Computed values

NbMnP (Pnma), -2% uniaxial strain along [010] | PBE | d_max from Mn to its first coordination shell 2.950 Å | average strain perpendicular to the loading direction 0.978 %
Ba2MnVO6 (Pmm2, No. 25), (001)-plane biaxial strain: -3% | PBEsol | d_max from Mn to its first coordination shell 2.062 Å | ε⊥ (normal to the (001) plane) 2.764 %
MnBi2Se4 (C2/m), -1.5% biaxial strain in the (001) plane | PBEsol | d_max from Mn to its first coordination shell 2.685 Å | ε⊥ (normal to the (001) plane) 1.653 %
MnCoB4 (Pmm2) | PBEsol | d_max from Mn to its first coordination shell 2.110 Å
MnFe2Ni5 (C222, No. 21), (001)-plane biaxial strain: +2% | PBEsol | d_max from Mn to its first coordination shell 2.573 Å | ε⊥ (normal to the (001) plane) -1.186 %
Mn3Fe5 (Cmm2, No. 35) | PBEsol | d_max from Mn to its first coordination shell 2.433 Å
CaMnSnO4 (Imma, No. 74), uniaxial [100] strain of +2% | PBE | d_max from Mn to its first coordination shell 2.303 Å | average strain perpendicular to the loading direction -0.679 %